Simulation summary

- perovskite SrTiO3, (001) film at -1% biaxial strain, space group I4cm: DD-PBE0 on r2SCAN+rVV10 geometries (remark: not checked against measurements) calculated energy band gap 3.53 eV
- cation–anion codoped Pca2₁ Hf0.5Zr0.5O2 (Gd on 3.12% of cation sites, F on 1.56% of anion sites), σ = 0, one Zr16Hf15GdO63F SQS supercell, coherent polarization reversal with polar/spacer layer exchange: HSE06 on r2SCAN+rVV10 geometries (remark: another path to the same state is lower; 4f levels left out) calculated energy band gap (at the transition state) 6.24 eV
- In-substituted m-phase HfO2 (P21/c) with an In cation fraction of 6.25% and a compensating O-vacancy fraction of 1.56%, σ = 0, single SQS configuration, Hf30In2O63: HSE06 on r2SCAN+rVV10 geometries (remark: not checked against measurements) calculated energy band gap (counting any defect levels) 4.94 eV
- (Sc + Sb)-doped rutile TiO2 (8-f.u. cell, Ti sites substituted with 4 Sc and 4 Sb), lowest arrangement found, stress-free, space group Cmmm: DD-PBE0 on r2SCAN+rVV10 geometries (remark: not checked against measurements) calculated energy band gap 3.91 eV
- ZrO2 (polar orthorhombic Pca2₁) doped with Mg on 3.12% of the cation sublattice and charge-balanced by vacancies on 1.56% of O sites, polar-phase (001) in-plane lattice, ε_∥ = +3%, this phase in its lowest-energy epitaxial orientation, single quasirandom Zr31MgO63 supercell: HSE06 on r2SCAN+rVV10 geometries (remark: not checked against measurements) calculated energy band gap (counting any defect levels) 5.20 eV
- antipolar orthorhombic (Pbca) HfO2 with Mg on 3.12% of the cation sites and compensating vacancies on 1.56% of the O sites, clamped to the polar phase's (111) plane at +2% biaxial strain, in its own lowest orientation, one quasi-random Hf31MgO63 cell: r2SCAN+rVV10 (remark: not checked against measurements) calculated energy band gap (counting any defect levels) 4.28 eV
- Dy-substituted wurtzite GaN (33.3% cation-site substitution), σ = 0, single SQS configuration, Ga32Dy16N48: HSE06 on r2SCAN+rVV10 geometries (remark: this method missed its lab check; 4f levels left out) calculated energy band gap (counting any defect levels) 3.02 eV
- polar orthorhombic (Pca21) Hf0.5Zr0.5O2 with Se on 3.12% of the anion sites, stress-free, one quasi-random Hf16Zr16O62Se2 cell: r2SCAN+rVV10 (remark: not checked against measurements) calculated energy band gap (counting any defect levels) 2.54 eV
- Al0.67Sc0.33N (wurtzite), Si content 6.25% of cation sites, compensating cation vacancies 2.08% of cation sites, σ = 0, single SQS configuration, Al28Sc16Si3N48: r2SCAN+rVV10 (remark: the same calculation in HSE06 missed its lab check) calculated energy band gap (counting any defect levels) 2.87 eV
- ZrO2 (polar orthorhombic Pca2₁) doped with Ba on 6.25% of the cation sublattice and charge-balanced by vacancies on 3.12% of O sites, σ = 0, single SQS configuration, Zr30Ba2O62: HSE06 on r2SCAN+rVV10 geometries (remark: not checked against measurements) calculated energy band gap (counting any defect levels) 5.21 eV
- Si-doped polar orthorhombic HfO2 (Pca2₁) with Si on 6.25% of cation sites, (111)-oriented film at +1% epitaxial strain, biaxial, one Hf30Si2O64 special quasirandom structure, uniform switching through the Pbcm phase, oxygen ions passing through the cation planes: HSE06 on r2SCAN+rVV10 geometries calculated energy band gap (at the transition state) 5.63 eV
- Si-doped polar orthorhombic ZrO2 (Pca2₁) with Si on 3.12% of cation sites, σ = 0, single SQS configuration, Zr31SiO64: r2SCAN (remark: not checked against measurements) calculated energy band gap (counting any defect levels) 4.41 eV
- 5-layer stack of BN in Ab Ca Bc Ab Ba stacking, sites labeled bottom to top, uppercase for anions and lowercase for cations: HSE06 on r2SCAN+rVV10 geometries (remark: not checked against measurements) calculated energy band gap 5.41 eV
- perovskite BaTiO3 with 4 Ti replaced by Zr in a supercell of 8 formula units, one quasi-random cell, stress-free, space group Cc: DD-PBE0 on r2SCAN+rVV10 geometries (remark: not checked against measurements) calculated energy band gap 4.34 eV
- polar orthorhombic HfO2 whose cation sites are 3.12% La and 3.12% Sc, with 1.56% of the O sites vacant to compensate, σ = 0, single SQS configuration, Hf30LaScO63: PBEsol (remark: not checked against measurements) calculated energy band gap (counting any defect levels) 3.48 eV
- monoclinic (P21/c) HfO2 with La on 6.25% of the cation sites and Mo on 3.12% of the cation sites, stress-free, one quasi-random Hf29La2MoO64 cell: HSE06 (remark: not checked against measurements) calculated energy band gap (counting any defect levels) 3.50 eV
- antipolar o-Hf0.5Zr0.5O2 (Pbca) with Ge substituted at 6.25% of the cation sites, polar-phase (001) in-plane lattice, ε_∥ = +1%, this phase in its lowest-energy epitaxial orientation, single quasirandom Hf15Zr15Ge2O64 supercell: HSE06 on r2SCAN+rVV10 geometries (remark: not checked against measurements) calculated energy band gap (counting any defect levels) 4.95 eV
- wurtzite AlN alloyed with Zn and Mo at 6.25% and 2.08% of the cation sites, respectively, 0 GPa, one Al44Zn3MoN48 quasirandom supercell, spatially uniform +P to −P switching through P6_3/mmc: HSE06 on r2SCAN+rVV10 geometries calculated energy band gap (at the transition state) 1.46 eV
- wurtzite GaN with Lu on 16.7% of the cation sites, (0001) film at +2% biaxial strain, one quasi-random Ga40Lu8N48 cell, lowest unconstrained path found for polarization reversal in 48 formula units: HSE06 on r2SCAN+rVV10 geometries calculated energy band gap (at the transition state) 2.73 eV
- non-polar orthorhombic HfO2 (space group Pbcn) doped with 6.25 cat.% Ti, polar-phase (001) in-plane lattice, ε_∥ = -3%, this phase in its lowest-energy epitaxial orientation, single quasirandom Hf30Ti2O64 supercell: r2SCAN+rVV10 (remark: not checked against measurements) calculated energy band gap (counting any defect levels) 4.05 eV
- layered hexagonal (held flat) AlN with Be on 12.5% of the cation sites and compensating vacancies on 4.17% of the N sites, stress-free, one quasi-random Al42Be6N46 cell: LDA (remark: the same calculation in HSE06 missed its lab check) calculated energy band gap (counting any defect levels) 1.20 eV
- layered h-Al0.67Sc0.33N (constrained flat) doped with 2.08 cat.% Be and with O on 2.08% of the anion sites, σ = 0, single SQS configuration, Al31Sc16BeN47O: r2SCAN (remark: the same calculation in HSE06 missed its lab check) calculated energy band gap (counting any defect levels) 1.93 eV
- tetragonal (P42/nmc) phase of HfO2 with cation-site Y on 12.5% of cation sites and anion-site F on 6.25% of anion sites, σ = 0, single SQS configuration, Hf28Y4O60F4: HSE06 on r2SCAN+rVV10 geometries (remark: not checked against measurements; the tetragonal cell is distorted, and is tetragonal only on average) calculated energy band gap (counting any defect levels) 6.19 eV
- cation–anion codoped Pca2₁ ZrO2 (La on 3.12% of cation sites, Cl on 1.56% of anion sites), σ = 0, single SQS configuration, Zr31LaO63Cl: LDA (remark: not checked against measurements) calculated energy band gap (counting any defect levels) 3.71 eV